Computed values

We ran DFT (LDA) on the (001) cubic holmium(III) nitride surface in Fm-3m (4.8 Å slab) (remark: doubtful: it includes the strain energy of another functional's geometry) and found that its E_surf is 1.39 J/m^2.
We ran DFT (PBEsol) on the (11-20) L11 PtCo surface (5.4 Å slab) and found that its magnetization M is 1.17 Bohr magnetons per atom.
When the (001) C54 titanium disilicide surface in Fddd (4.2 Å slab) is calculated with DFT (PBEsol), the E_surf is 2.07 J/m^2.
We ran MACE-MPA-0 (machine-learned potential) on CoIr3Ga12 in Amm2 and found that its VRH shear modulus G is 50.47 GPa, its E_Hill is 131.7 GPa, its highest phonon frequency at q = 0 for the cell used in the calculation is 285.4 cm⁻¹, its enthalpy of mixing ΔH_mix from the P42/mnm end members IrGa3 and CoGa3 is -0.673 meV per atom, its νH is 0.305 and its longitudinal sound speed in the polycrystalline material is 4.526 km/s.
We ran DFT (PBE) on a neutral missing O atom (VO) in hexagonal KCaCO3F in P-6m2 (vs. pure elements, 28 atoms/cell) and found that its E_f is 4.56 eV.
We ran DFT (PBEsol) on monoclinic ScAlB2N4 in Pm and found that its calculated density is 3.650 g/cm³, its mean distance to the closest neighbouring atom is 1.653 Å, its lattice constant a is 4.431 Å, its cell length b is 2.870 Å, its c is 5.356 Å and its ∠(a, c) of the conventional cell is 92.24 deg.
We ran PBE+D3(BJ) on a sheet of monoclinic WReS4 in Cm (1 layer thick) and found that its work function Φ is 4.36 eV.
When trigonal Mg2CdZn3S3Se3 in P31m is calculated with DFT (PBE), the mean atomic volume is 23.8 Å³/atom.
When rhombohedral Si2CGe in R3m is calculated with MACE-MPA-0 (machine-learned potential), the mean atomic volume is 15.7 Å³/atom.
We ran DFT (PBEsol) on the (11-20) surface of MnPdTe2 in P-3m1 (8.3 Å film) and found that its work function Φ is 4.67 eV.
As measured, SiO2 (amorphous) has an electron affinity of 0.9 eV (298 K). We ran RPBE on the (0001) surface of low quartz (silicon(IV) oxide) (11.0 Å slab) and found that its EA is 4.45 eV.
Measurements on CsI (Pm-3m) find a band gap of 6.4 eV (host lattice of activated phosphor). We ran HSE06@PBE on cubic caesium iodide in Fm-3m and found that its calculated widest DOS gap near the Fermi level EF is 4.934 eV and its calculated energy gap between occupied and unoccupied states is 4.934 eV.